Formula  Space group  Method  Remark  Bulk modulus [GPa]
TaVSn  Imma  MACE-MPA-0 (machine-learned potential)  -  178
Ca2In2I3Cl3  Cm  SevenNet-l3i5 (machine-learned potential)  -  11
HfLi2P2  #164  BEEF-vdW  -  73
Bi2TiZr3Sb2  #156  hybrid DFT (HSE06)  -  97
Cu4Sn2Se3STe2  P1  DFT (r2SCAN)  -  59
Y2CoNiB2N2  P-4m2  DFT-PBEsol  -  204
AlGaB2P4  #8  DFT-PBEsol  -  116
Ag3PSe4  #215  PET-OMAD-S (machine-learned potential)  -  56
ZrPdSi  P-62m  DFT-PBEsol  -  175
ZrTi2HfN4  #156  MACE-MPA-0 (machine-learned potential)  -  251
La3In2Ga  P-3m1  MACE-MPA-0 (machine-learned potential)  -  48
TlLiK2I4  #10  DFT-PBEsol  -  15
Mo3Ta2Ti  #123  EAM (force field)  -  205
Ba2TiOS3  Immm  hybrid DFT (HSE06)  -  72
Ga4Br3Cl  Cm  r²SCAN+D3(BJ)  doubtful: it relaxed to a cell whose proportions differ from the given one's by over 8%  18
Ti3Sc  #63  DFT-PBEsol  -  98